Calculated properties

Task: estimate the DFT (r2SCAN) result for SrGeB₂O₆ in R3̄ (temperature: 600 K).
Answer: a-axis lattice thermal conductivity 5.6 W m-1 K-1, lattice thermal conductivity along the b axis 5.6 W m-1 K-1 and lattice thermal conductivity along the c axis 3.2 W m-1 K-1